First-principles data

Task: estimate the ωB97M-V//r²SCAN+rVV10 with a CCSD(T) cluster correction result for the etch step (*O)SiF3 + HCl(g) → *OH + SiClF3(g) (HCl breaking the last Si-O back bond; once the site has reacted with 2 HF) on amorphous SiO2 with a surface OH concentration of 4.1 × 10¹⁴ cm⁻² (site with one Si atom initially bonded to three F (1.57, 1.57, 1.57 Å) and one O (1.59 Å), 1.45 nm² surface cell) (remark: not checked against measurements; one patch of a glass that a learned potential made; one site of one small amorphous model; the surface is metastable, as it has a lower form).
Answer: adsorption energy before reaction (negative if bound) -0.48 eV, reaction energy (from the separated reactants to the separated products) 0.75 eV and reaction energy (from the separated reactants to the adsorbed products, before desorption) 0.41 eV

Task: estimate the HSE06-D3(BJ)//r²SCAN+rVV10 result for the etch step (*Si)3Si• + XeF2(g) → (*Si)3SiF + XeF(g) (the dangling bond taking F from XeF2) on F-terminated Si(111) with one F per top-layer Si atom (1.15 nm² slab cell) (remark: not checked against measurements).
Answer: adsorption energy before reaction (negative if bound) -0.18 eV, reaction energy (from the separated reactants to the separated products) -3.14 eV, reaction energy (from the separated reactants to the adsorbed products, before desorption) -3.28 eV and desorption energy of the gaseous product 0.14 eV

Task: estimate the rev-vdW-DF2//r²SCAN+rVV10 result for the reaction SiCl2(g) + Cl* → SiCl3* (insertion in a surface bond) at a surface Si atom on Cl-terminated Si0.5Ge0.5(001)-(2×1), pseudomorphically strained to Si (−2.0%) (in-plane supercell area 2.36 nm²) (remark: not checked against measurements; one random arrangement of the alloy).
Answer: adsorption energy before reaction (negative if bound) -0.28 eV and reaction energy (from the separated reactants to the product) -1.34 eV